Computed values

Q: What does r2SCAN meta-GGA give for a two-dimensional structure of Zr₂S₃Se?
A: The electron effective mass is 0.49 m0.

Q: What does vdW-DF give for SbGaO₃ (space group #99)?
A: The electron effective mass is 0.38 m0.

Q: What does optB86b-vdW give for C₁₈H₁₆N₄O₂ (space group #2) (external pressure of 4 GPa)?
A: The electron effective mass is 4.52 m0.

Task: estimate the r2SCAN meta-GGA result for MgCd₂Zn₂O₅ (space group #1) ((001) biaxial strain, ε_∥ = -3%, ε_⊥ = 0).
Answer: electron effective mass 0.20 m0

Q: What does r²SCAN+D3(BJ) give for SiF₂O₃S₂ (space group #152)?
A: The electron effective mass is 1.93 m0.

Task: estimate the HSE06 hybrid DFT result for R-niobium pentoxide (space group #12).
Answer: electron effective mass 0.66 m0
Experimentally, Nb2O5 (α) has an electron mass of 4 m_e (oxygen-deficient, n-type, Seebeck effect).

Q: What does mTASK give for C₂₀H₁₇N₃O₃ (space group #1) (external pressure of 1.5 GPa) (remark: doubtful)?
A: The electron effective mass is 6.67 m0.

Q: What does GLLB-SC give for MgHg₂Zn₃Te₆ (space group #25) (external pressure of 4 GPa)?
A: The electron effective mass is 0.09 m0.